MgPt2Ga (space group I4/mmm) was studied in HSE06, where its Debye temperature from elastic constants equals 304.1 K.
AgTlSe (space group Pnma) was studied in r2SCAN, where its Debye temperature from elastic constants equals 140.9 K.
Within PBEsol, CuZr2N (space group R-3m) is found to have a Debye temperature from elastic constants of 465.9 K.
Within PBEsol, CaCu2O3 (space group Cmmm) is found to have a Debye temperature from elastic constants of 454.7 K.
Within PBEsol, Cs5HBr4 (space group C2/m) is found to have a Debye temperature from elastic constants of 115.0 K.
scandium monosulphide (space group P6_3/mmc) was studied in PBEsol, where its Debye temperature from elastic constants equals 548.2 K.
MgBiO3 (space group R-3) was studied in HISS, where its Debye temperature from elastic constants equals 468.2 K.
KNaPH (space group P3m1) was studied in PBEsol, where its Debye temperature from elastic constants equals 274.7 K.